La3YO6 (lanthanum yttrium oxide) (P3m1, no. 156), (0001)-plane biaxial strain: +0.5% / DFT (PBE) (remark: doubtful) / average electron effective mass 1.28 m_e
layered perovskite Na2La2Ti3O10 / r2SCAN+D3(BJ) / average electron effective mass 0.63 m_e